Q: What does TASK give for a free-standing 2D crystal of ordered MoS0.5Se1.5 (Pmc21) (2 layers) (remark: doubtful)?
A: The electron affinity is 4.26 eV.

Q: What does vdW-DF-cx give for ordered Ta1.5Nb1.5In (I4mm)?
A: The density of states within about 0.4 eV of the Fermi level is 0.649 states/eV per atom.

Task: estimate the optB88-vdW result for Ni2Se3 (R-3).
Answer: density of states within about 0.4 eV of the Fermi level 0.582 states/eV per atom

Task: estimate the r²SCAN+SOC result for a PdCs2S2(1 1 0) slab (Cmc21) (10.6 Å film) (remark: doubtful: it includes the strain energy of another functional's geometry).
Answer: surface energy 0.56 J/m²

Q: What does LDA give for Cs3BAs2 (C2/c) (remark: doubtful: it includes the strain energy of another functional's geometry)?
A: The formation energy is -0.35 eV per atom.

Task: estimate the rVV10 result for a sheet of In2SeS (P63mc) (2 layers).
Answer: ionization energy 5.87 eV

Q: What does HSE06 give for the (110) surface of ZrRhAu (I4mm) (12.1 Å film)?
A: The work function is 4.19 eV.

Task: estimate the HSE06 result for a (110)-oriented film of Co2NbMg (about 9 Å thick).
Answer: magnetic moment 0.53 μB per atom

Q: What does AM05 give for the neutral Sr vacancy (V_Sr) (4-fold site) in Ta2Sr3O8 (R-3m) (52-atom cell) (remark: doubtful: the cell's symmetry or starting geometry may have kept it from a lower structure)?
A: The largest spin moment on one atom is 0.344 μB.

Task: estimate the BEEF-vdW result for the (0 1 0) surface plane of FeF2 (iron difluoride) (Pbcn) (11.5 Å film) (remark: not the ground state).
Answer: ionization energy 5.33 eV

Q: What does optB86b-vdW give for an AgSr2O2Br(11-20) slab (R-3m) (8.0 Å film)?
A: The electron affinity is 2.18 eV.

Q: What does HSE06 give for the neutral N vacancy (V_N) (site 1 of 4) in Nb2TaN3 (P-3m1) (48-atom cell)?
A: The density of states within about 0.4 eV of the Fermi level is 0.176 states/eV per atom.